Simulation summary

r²SCAN gives BaY2Ni4Ga2 [C2/m] a R at λ = 450 nm of 52 %, a R at λ = 550 nm of 53 %, a R at λ = 633 nm of 54 % and a R at λ = 650 nm of 55 %. r²SCAN gives SnRh$_9$Ti$_2$ [P4/mmm, #123] a CIELAB lightness L* of 84, an a* coordinate in CIELAB color space of 1, a CIE 1976 b* coordinate of -1 and a C* value in CIELAB color space of 2. r²SCAN predicts that Al$_5$Ir$_2$Ba [Immm, #71] has a 5d-projected local density of states at the Fermi level per eV per barium atom of 0.51, a 5d-projected local density of states at the Fermi level per eV per iridium atom of 0.37 and a 3p-projected local density of states at the Fermi level per eV per aluminum atom of 0.30. r2SCAN+U predicts that CdCuGe$_2$O$_6$ [C2/c, #15] has a Cu 3d PDOS per atom integrated over occupied states of 9.2, an occupied Cu 3d band center relative to the valence band maximum of -3.27 eV, a Cd 4d PDOS per atom integrated over occupied states of 9.9, an occupied Cd 4d band center relative to the valence band maximum of -5.86 eV, a Ge 4s PDOS per atom integrated over occupied states of 0.5 and an occupied Ge 4s band center relative to the valence band maximum of -7.51 eV. r²SCAN predicts that Rh3GaB [P63/mmc] has a width of the photon-energy range with hyperbolic dispersion of 0.00 eV and a mean imaginary dielectric constant ε₂ due to interband transitions at wavelengths of 800 to 2500 nm of 34. r²SCAN predicts that NiYSb [P6$_3$/mmc, #194] has a CIELAB lightness L* of 71, an a* coordinate in CIELAB color space of 1, a CIE 1976 b* coordinate of 11 and a C* value in CIELAB color space of 11. r2SCAN+rVV10 predicts that CrMn$_3$S$_8$ [R$\bar{3}$m, #166] has a ΔH$_f$ of -0.79 eV/atom. r²SCAN predicts that PdAu4Zn5 [P4/mmm] has an interband imaginary permittivity ε″ at 0.5 eV of 80, an interband imaginary permittivity ε″ at 0.75 eV of 29, an interband imaginary permittivity ε″ at 1 eV of 11, an interband imaginary permittivity ε″ at 1.25 eV of 6.7, an interband imaginary permittivity ε″ at 1.5 eV of 4.3 and an interband imaginary permittivity ε″ at 2 eV of 4.8. r²SCAN predicts that Pd$_3$NiAs$_8$ [R$\bar{3}$, #148] has a plasma energy of 2.17 eV, a square root of the mean-square Fermi velocity of 4.46 ×10⁵ m/s, a ρ$_0$ × λ of 48.9 ×10⁻¹⁶ Ω m², a smallest principal plasma frequency of 2.16 eV, a largest principal value of ω$_p$ of 2.18 eV and a figure of merit ρλ along the optimal transport axis of 47.9 ×10⁻¹⁶ Ω m². r2SCAN shifted to the HSE06 gap predicts that Mg3Te4O11 [P-1] has an E$_{onset}$ (direct absorption, α = 1/μm) of 4.30 eV, a theoretical absorption onset relative to the band gap of 0.13 eV, an E$_{onset}$ (direct absorption, α = 10/μm) of 4.55 eV, a direct-transition absorption coefficient α(589 nm) of 0.00 per μm and a theoretical maximum power conversion efficiency of a 0.5 μm thick solar cell from direct absorption of 0.0 %. r²SCAN predicts that Ga$_5$Ir$_3$La$_2$ [Ibam, #72] has a Ga 4s PDOS per atom integrated over occupied states of 1.1, an occupied Ga 4s band center relative to the Fermi level of -6.67 eV, a Ga 4p PDOS per atom integrated over occupied states of 2.1 and an occupied Ga 4p band center relative to the Fermi level of -3.28 eV. r²SCAN predicts that Mo$_2$Ti$_4$C$_3$As$_3$ [C2/c, #15] has a volume per atom of 13.2 Å³/atom. r2SCAN+U gives Fr2KVF6 [R-3m] a magnitude of the V spin magnetic moment with spin-orbit coupling of 1.55 μB and a total m$_s$ (with SOC) of 2.00 μB per formula unit. r2SCAN shifted to the HSE06 gap predicts that Ga$_2$In$_3$F$_9$ [R$\bar{3}$c, #167] has a refractive index in the long-wavelength limit of 1.79, a high-frequency dielectric constant of 3.20, a 589 nm refractive index of 1.85, a long-wavelength Δn of 0.022, a birefringence (λ = 589 nm) of 0.024 and an Abbe's number of 18. r²SCAN predicts that ZnCrHf$_2$ [P4/mmm, #123] has a CIELAB lightness L* of 76, an a* coordinate in CIELAB color space of 2, a CIE 1976 b* coordinate of 0.00 and a C* value in CIELAB color space of 2. r²SCAN gives Heusler InPd$_2$Y a CIELAB lightness L* of 75, an a* coordinate in CIELAB color space of 9, a CIE 1976 b* coordinate of 36 and a C* value in CIELAB color space of 37. r²SCAN predicts that AlOs$_3$Si$_2$ [P4/mmm, #123] has a D(E$_F$) of 0.36 per eV per atom. r²SCAN gives BeNa$_2$H$_4$ [Pnma, #62] a hole effective mass along [010] of 1.6 m_e, a c-axis hole effective mass of 2.3 m_e and a m$_h$* (∥ a) of 4.6 m_e. r²SCAN predicts that Ta$_3$Bi$_7$O$_{18}$ [C2/m, #12] has a c-axis hole effective mass of 1.7 m_e, a hole effective mass along [010] of 6.7 m_e and an effective hole mass m$_h$ along the reciprocal axis a* of 17 m_e. r²SCAN gives Sr2PrSbO6 [P21/c] an electron DOS effective mass of 0.60 m_e, an effective density of states at the conduction band edge at 300 K of 1.2e+19 cm^-3, an energy difference between the first and second conduction bands of 0.10 eV, a m$_h$* of 4.3 m_e, a valence band DOS mass of 8.9 m_e and a valence-band effective DOS at 300 K of 6.6e+20 cm^-3. r²SCAN predicts that RuBaGe$_2$ [P2$_1$/m, #11] has a 5d-projected local density of states at the Fermi level per eV per barium atom of 0.39, a 4d-projected local density of states at the Fermi level per eV per ruthenium atom of 0.76, a 4s-projected local density of states at the Fermi level per eV per germanium atom of 0.033 and a 4p-projected local density of states at the Fermi level per eV per germanium atom of 0.35. r2SCAN+U predicts that Ni$_2$CsF$_6$ [Fd$\bar{3}$m, #227] has a Cs 5p PDOS per atom integrated over occupied states of 6.0, an occupied Cs 5p band center relative to the Fermi level of -5.77 eV, a Ni 3d PDOS per atom integrated over occupied states of 8.0, an occupied Ni 3d band center relative to the Fermi level of -2.65 eV, a F 2p PDOS per atom integrated over occupied states of 5.7 and an occupied F 2p band center relative to the Fermi level of -3.30 eV. r²SCAN gives Al$_4$PdLa$_2$Ge$_2$ [I4/mmm, #139] a mean imaginary dielectric constant ε₂ due to interband transitions at wavelengths of 800 to 2500 nm of 20. r2SCAN+U+rVV10 gives CoTlBr$_4$ [P$\bar{1}$, #2] a mean atoms-in-molecules (AIM) charge on Tl of 0.87 e, a mean atoms-in-molecules (AIM) charge on Co of 1.08 e and a mean atoms-in-molecules (AIM) charge on Br of -0.49 e.